Computed values

When ZnAlON (Pmc2₁, No. 26) is calculated with r2SCANh, the electronic dielectric constant is 4.00, the minimum optical phonon frequency at q = 0 is 109 1/cm and the top of the phonon spectrum at Γ with the LO–TO correction applied is 917 1/cm.